[DFT (r2SCAN)] IrPt3Si4 (Pm), Sb substituting for Si (site 4 of 4), 1 in 16 (remark: doubtful: it includes the strain energy of another functional's geometry): substitution energy = 1.85 eV
[DFT (PBEsol)] Al2Ga3As2Sb3 (Cm), Ga_Al⁰, periodic cell with 30 atoms: mean outward shift of the defect site's first shell of neighbours = -0.012 Å, largest shift of a host atom = 0.017 Å